DFT results

| Formula | Symmetry | System | Theory | Remark | Result |
|---|---|---|---|---|---|
| LiGeNO | R3m | - | PBEsol | - | enthalpy of formation -1.22 eV/atom |
| Br7ClSr4 | P-43m | - | LDA | - | theoretical Eg 3.81 eV |
| MnV2 | I41/amd | - | SCAN | doubtful | theoretical Eg 0.00 eV |
| β-erbium dihydride | Fm-3m | under biaxial strain of +2% in the (110) plane | HSE06 | - | net spin moment 1.01 Bohr magnetons per atom |